Computed values

| Compound | Space group | Method | Result |
|---|---|---|---|
| BaAu4In6 | P-6m2, hexagonal | r²SCAN | unscreened Drude plasma frequency ħω_p 4.70 eV; unscreened plasma energy (minimum over polarisation directions) 4.13 eV; lowest volume plasmon energy Ep 10.47 eV; plasmonic FOM (−Re ε/Im ε) at 633 nm 0.87; solar absorptivity of the opaque material 25 %; daylight transmission at 10 nm thickness 22 % |
| Sm2Pt6P3 | I41/amd | r²SCAN | imaginary part of the interband dielectric function at 0.5 eV 59; imaginary part of the interband dielectric function at 0.75 eV 33; imaginary part of the interband dielectric function at 1 eV 23; imaginary part of the interband dielectric function at 1.25 eV 18; imaginary part of the interband dielectric function at 1.5 eV 17; imaginary part of the interband dielectric function at 2 eV 17 |
| Sc2Ir5B4 | Fmmm, orthorhombic | r²SCAN | unscreened Drude plasma frequency ħω_p 3.40 eV; unscreened plasma energy (minimum over polarisation directions) 2.99 eV; lowest volume plasmon energy Ep 16.14 eV; solar absorptivity of the opaque material 50 %; daylight transmission at 10 nm thickness 20 %; hyperbolic bandwidth 0.00 eV |
| Na2Ga2GeS6 | Fdd2 | r²SCAN | first-order pressure coefficient of the electronic gap 74.4 meV/GPa; calculated band gap volume deformation potential -2.01 eV; calculated direct band gap deformation potential ∂Eg,dir/∂ln V -2.01 eV; bulk modulus (K) 27.1 GPa |
| Mg3ReN4 | Pmn21, orthorhombic | r²SCAN | saturation magnetic polarisation Js 0.11 T |
| CoSn(BO3)2 | R-3, rhombohedral | r2SCAN+U | Pugh's ductility index (B/G) 2.05; longitudinal sound velocity 7.41 km s⁻¹; shear sound velocity 4.03 km s⁻¹; average acoustic velocity 4.49 km s⁻¹; TD 628 K; minimum lattice thermal conductivity 1.9 W m-1 K-1 |
| TiNiPt2 | I4/mmm | r²SCAN | abs(CQ) for Ni 18.7 MHz; highest ν_NQR(Ni) 9.34 MHz |
| Cu3Mn2O8 | P-1, triclinic | r2SCAN+U | bulk modulus B0 77 GPa |
| SrCuGe | P-6m2, hexagonal | r²SCAN | optical dielectric constant (real part, 633 nm) -6.5; imaginary relative permittivity (2nk) at 633 nm 9.2 |
| Ti4MoSe4 | I4/m, tetragonal | r²SCAN | bulk modulus B0 95 GPa |
| Mg5SnO4(BO3)2 | C2/m | r²SCAN | average Bader volume of Mg 4.6 Å3; average Bader volume of Sn 9.7 Å3; average Bader volume of B 1.6 Å3; average Bader volume of O 14.1 Å3 |
| CaScSb | I4/mmm, tetragonal | r2SCAN+rVV10 | average Bader volume of Ca 15.6 Å3; average Bader volume of Sc 18.6 Å3; average Bader volume of Sb 47.8 Å3 |